| formula | symmetry | case | functional | remark | computed E_g [eV] | experimental value |
|---|---|---|---|---|---|---|
| Ca2CdSTe2 | Immm | - | DD-r²SCANH | - | 1.91 | - |
| Br6LaRbSn | P312 | - | vdW-DF2 | - | 3.04 | - |
| CdIn2O6Si | R3 | +0.75% biaxial strain in the (0001) plane | hybrid DFT (HSE06) | - | 2.94 | - |
| orthorhombic PW | - | +1.5% biaxial strain in the (001) plane | DFT (LDA) | - | 0.00 | unstrained PW (B31, Pnma): band gap = 0 eV (a metal, no gap) |
| GePW2 | P4mm | - | PBEsol+SOC | - | 0.00 | - |
| AlLuMgO4 | Imma | - | DFT (PBEsol) | - | 3.02 | - |
| K2SrSnTe4 | I-42m | - | hybrid DFT (HSE06) | - | 1.74 | - |
| BRu | P-6m2 | +2% biaxial strain in the (10-10) plane | AM05 | - | 0.00 | - |
| Pt2RhZn4 | I4/mmm | - | sX-LDA | - | 0.00 | - |
| In5N4P | R3m | -2.25% uniaxial strain along [0001], other dimensions held | hybrid DFT (HSE06) | - | 0.00 | - |
| Co4Ga3Mn | R-3m | -3.6% biaxial strain in the (0001) plane | HISS | - | 0.00 | - |
| F6MoSr | C2/m | -0.75% biaxial strain in the (100) plane | hybrid DFT (HSE06) | doubtful | 2.19 | - |